First-principles data

- HfPtO4 (C2/m): DFT (LDA) (remark: doubtful: it includes the strain energy of another functional's geometry) energy relative to the I41md phase 181.2 meV per atom
- NiAs-type ZrTe (P63/mmc): DFT (LDA) (remark: doubtful: it includes the strain energy of another functional's geometry) energy relative to the I41md phase 41.18 meV per atom